Computed values

Formula & Symmetry & System & Method & Result \\
\hline
LaCuO3 & Pm-3m & at 16 GPa & r²SCAN & unit-cell parameter a 3.751 Å; calculated density 7.880 g/cm^3; mean NN distance 2.031 Å; minimum first-shell coordination distance d$_{min}$ of Cu 1.875 Å; d$_{max}$ from Cu to its first coordination shell 1.875 Å; dilatation ΔV/V -6.844 % \\
V5CrRu4 & P4/mmm & - & r²SCAN & unit-cell parameter a 2.957 Å; length of lattice vector c 14.95 Å; calculated density 9.033 g/cm^3; mean NN distance 2.548 Å \\